Calculated properties

InAu2Lu2 (P4/mbm) | DFT (r2SCAN) (remark: not checked against measurements; the lattice has imaginary phonons at 295 K in one or more functionals) | share of the Fermi surface area (closed hole pockets): 31 % | share of the Fermi surface area (open sheets): 66 % | share of the Fermi surface area (closed electron pockets): 2 %
amorphous indium gallium zinc oxide with an atomic ratio of In:Ga:Zn = 1:3:6, In atom (bonded to 5 O; 3.08 Å from the defect) at interstitial H (charge -1; as H on metal; nearest metals Zn at 1.7 Å, Ga at 1.9 Å, Ga at 2.8 Å, In at 2.8 Å and Zn at 2.9 Å) | HSE06 on r2SCAN geometries (remark: such values missed their lab check, which had only other elements; a learned potential made the glass; usually not the lowest form at this charge) | quadrupole coupling C_Q of ¹¹⁵In: 113 MHz
ZrO2:Mg (Pca2₁, 6.25% cation-site substitution, 3.12% of O sites vacant for charge balance), in-plane cell vectors of the polar phase's (001) plane scaled by 0% biaxial strain, own orientation of lowest energy, one special quasi-random Zr30Mg2O62 cell | DFT (PBEsol) (remark: not checked against measurements; the best-oriented polar phase is strongly distorted) | shortest edge of the pseudocubic cell: 5.056 Å | middle edge of the pseudocubic cell: 5.070 Å | longest edge of the pseudocubic cell: 5.228 Å
the reaction MoO2Cl2* → MoOCl2* + O* on Mo(321) precovered with 5.4 Si per nm², 1.11 nm² cell | r2SCAN+rVV10//rev-vdW-DF2 (remark: the same calculation in rev-vdW-DF2 missed its lab check on clean surfaces' barriers) | energy of the transition state relative to the gas-phase reactant: -3.93 eV | energy of the transition state less that on the clean surface, both relative to the gas: 2.63 eV
HCl adsorbed on the mixed aluminum/rhodium-terminated (110) face of RhAl already covered with 7.9 phosphorus atoms per square nanometer, slab area 1.01 × 10⁻¹⁴ cm² per cell | rev-vdW-DF2 (remark: the layer has a lower arrangement that the search missed; the search may have missed a lower arrangement of the layer) | Cl-H bond length within the adsorbate: 1.34 Å
Cl interstitial in amorphous In-Ga-O (In:Ga = 1:5), at a site where it rests at charge -1 as a chloride ion, with Cl bonded to Ga at 2.51 Å, Fermi level at the conduction band minimum, against ½Cl2 | HISS (remark: a learned potential made the glass; not checked against measurements; one site in one model) | formation energy (charge -1): -2.05 eV
GaAlSb2 (P-4m2), Pb on Ga's site, an ordered alloy | hybrid DFT (HSE06) (remark: this method missed its lab check) | highest stable charge: 1 e | lowest stable charge: 0.00 e
θ-Al2O3 (C2/m), magnesium dopant on an aluminum site adjacent to a nitrogen dopant on an oxygen site (MgAl–NO), charge +1, spin 1/2, on the O site with 3 Al at a mean 1.83 Å and the Al site with 6 O at a mean 1.93 Å, about C1 symmetry, nucleus: Al with 5 O at 1.87 to 1.93 Å and 1 N at 2.10 Å, 2.1 Å from the atom with the most spin | PBEsol on HSE06 geometries | quadrupole coupling eQVzz/h of ²⁷Al: 3.13 MHz | net spin on the atom (in its Voronoi cell): 0.000 electrons